Calculated properties

[PBEsol on r2SCAN geometries] bare amorphous Al2O3, one impact of a neutral 35 eV Ar atom, incident along the normal, aimed at a point 0.1 Å from the highest Al atom, on a line that passes 0.10 Å from Al 0.5 Å below the top and 1.69 Å from O at the top, slab at 0 K, at the moment of the greatest force on the projectile (remark: not checked against measurements; one trajectory, not a mean; a learned potential made the glass): potential energy (relative to the slab at rest and the projectile far away) = 17.16 eV
[r2SCAN meta-GGA] F/Si(100)-(2×1) (two F per dimer, one on each atom), one impact of a neutral 50 eV Ar atom, incident at 55° from the normal, on a line that passes 1.84 Å from F 1.5 Å above the top and 1.23 Å from F 1.5 Å above the top, slab at 0 K, at the moment of the greatest force on the projectile (remark: not checked against measurements; one trajectory, not a mean): potential energy (relative to the slab at rest and the projectile far away) = 12.17 eV
[r2SCAN+rVV10 on r2SCAN geometries] fluorinated monoclinic HfO2(-111), with 18.3 F per nm², one impact of a neutral 25 eV Ar atom, incident at 75° from the normal, on a line that passes 0.66 Å from F 1.8 Å above the top and 1.29 Å from F 1.0 Å above the top, slab at 0 K, at the moment of the greatest force on the projectile (remark: not checked against measurements; one trajectory, not a mean): potential energy (relative to the slab at rest and the projectile far away) = 5.11 eV